Simulation summary

wurtzite CdSe (P63mc), (10-10) surface, 14.9 Å film by DFT (PBE) (remark: doubtful: it includes the strain energy of another functional's geometry) => surface energy 0.2 J/m²
2H-SiC (P63mc), (10-10) surface, 10.7 Å film, hydrogen-capped by DFT-LDA => electron affinity 2.5 eV
Ba2SrTi3O9 (#99), neutral vacancy on the Ti sublattice (site 2 of 3), cell size N_atoms = 30 by DFT (PBE) => mean outward shift of the defect site's first shell of neighbours 0.128 Å, largest shift of a host atom 0.468 Å
VW (#65), (100) slab, film 10.8 angstroms in thickness by optB88-vdW => density of states within about 0.2 eV of the Fermi level 1.433 states/eV per atom